## tetragonal Cu4Zn3Al intermetallic in I4/mmm, tetragonal
DFT (r2SCAN) results
width of the hyperbolic region: 0.00 eV
average imaginary part of the interband relative permittivity (800–2500 nm): 4.6

## Y4SiCBi in Cmcm
DFT (r2SCAN) results
atomic volume: 25.1 Å3/atom

## triclinic MgCr2O10P2 in P1, triclinic
r²SCAN+U results
electron effective mass m*: 0.65 m_e

## monoclinic NaCrSe2O8 in C2/m, monoclinic
DFT (r2SCAN) results
mean Bader charge on sodium atoms: 0.91 e
mean Bader charge on chromium atoms: 1.96 e
mean Bader charge on selenium atoms: 2.99 e
mean Bader charge on oxygen atoms: -1.11 e